When acetic acid adsorbed on AlN(10-10), with one OH on each top Al and one H on each top N (intact molecule, surface coverage 1.08 nm^-2) is calculated with r²SCAN+rVV10 (remark: the surface is metastable, as it has a lower form), the net QTAIM charge of the adsorbate is -0.04 e and the VL shift upon adsorption is -0.14 eV.

We ran rev-vdW-DF2 on CH3O adsorbed on CH2CHCH2-precovered Ru(0001) with 2.9 CH2CHCH2 per nm² (surface cell area 1.02 nm²) and found that its net atoms-in-molecules (AIM) charge of the adsorbate is -0.52 e, its ΔΦ_ads is -0.25 eV and its upper end of the adsorbate's harmonic vibrational spectrum is 2966 cm^-1.

We ran rev-vdW-DF2 on SiHCl3 adsorbed on Co/Si-terminated CoSi(100) precovered with 4.3 PF3 per nm² (1.17 nm² cell) (remark: an adsorbed state may be short-lived) and found that its net atoms-in-molecules (AIM) charge of the adsorbate is 0.07 e, its ΔΦ_ads is -0.35 eV and its upper end of the adsorbate's harmonic vibrational spectrum is 2253 cm^-1.

When SiH3 adsorbed on the F-precovered (9.7 nm⁻²), Si-terminated (112) surface of tetragonal MoSi2 (surface cell area 1.24 nm²) is calculated with rev-vdW-DF2 (remark: the surface itself rearranges; may include a further rebuilding of the surface), the net atoms-in-molecules (AIM) charge of the adsorbate is -0.08 e, the ΔΦ_ads is -0.06 eV and the upper end of the adsorbate's harmonic vibrational spectrum is 2242 cm^-1.

We ran r²SCAN+rVV10 on MoO2Cl2 adsorbed on bare amorphous HfO2 (coverage 0.84 per nm², intact) (remark: one small patch, and a learned potential made the glass) and found that its net QTAIM charge of the adsorbate is -0.23 e and its VL shift upon adsorption is 0.49 eV.

We ran r²SCAN+rVV10 on acetic acid adsorbed on GaN(0001), with three F for every four top Ga atoms (coverage 0.95 per nm², intact) (remark: the slab has an unscreened polarization field; a bond of the surface opens) and found that its net QTAIM charge of the adsorbate is 0.14 e and its VL shift upon adsorption is -0.56 eV.

We ran rev-vdW-DF2 on adsorbed NiCl2 on NiSi(111) (mixed Ni/Si termination, N(CH3)2 precoverage 3.5 nm⁻²) (surface cell area 1.16 nm²) (remark: the layer rearranges into a higher form than its reference, and a lower one may exist; it may split as it lands) and found that its net atoms-in-molecules (AIM) charge of the adsorbate is -1.19 e, its ΔΦ_ads is 0.33 eV and its upper end of the adsorbate's harmonic vibrational spectrum is 303 cm^-1.

We ran rev-vdW-DF2 on AlH(MeCp) adsorbed on Al-terminated D023-ZrAl3(110) and found that its net atoms-in-molecules (AIM) charge of the adsorbate is -0.70 e, its adsorption-induced work function change at a coverage of one adsorbate per 1.47 nm² is -0.39 eV and its upper end of the adsorbate's harmonic vibrational spectrum is 3125 cm^-1.